Computed values

With PBEsol, we obtain for LaAgOS (space group P3m1) an E_f of -1.76 eV atom⁻¹. With SevenNet-0 (machine-learned potential), we obtain for ordered Ga0.5In1.5O3 (space group R3) an E_f of -1.64 eV atom⁻¹. Calculations on PdNi3Al4 (space group P4/mmm) with PBEsol yield an E_f of -0.72 eV atom⁻¹. With PBE, we obtain for BiTaTe4 (space group P-6m2) (remark: doubtful: it includes the strain energy of another functional's geometry) an E_f of -0.07 eV atom⁻¹. With PBEsol, we obtain for ordered In0.75Al0.25P (space group R3m) an E_f of -0.28 eV atom⁻¹. With r2SCAN, we obtain for Au2GeS3 (space group Imm2) (remark: doubtful: it relaxed to a cell whose proportions differ from the given one's by over 8%) an E_f of -0.07 eV atom⁻¹. With PBE, we obtain for MnNbSi2 (space group P2_1) (remark: doubtful: it includes the strain energy of another functional's geometry) an E_f of -0.34 eV atom⁻¹. With PBEsol, we obtain for AgCuIn2 (space group Pmmm) an E_f of 0.08 eV atom⁻¹. With PBEsol, we obtain for Zn4SSe2Te (space group Cm) an E_f of -0.61 eV atom⁻¹. Calculations on EuFe9Ga2 (space group I4_1/amd) with PBE+U yield an E_f of 0.03 eV atom⁻¹. Calculations on Sr4VRe2O12 (space group R-3) with PBE+U yield an E_f of -2.77 eV atom⁻¹. Calculations on Pt2Si3 (space group P6_3/mmc) with SevenNet-0 (machine-learned potential) yield an E_f of -0.54 eV atom⁻¹.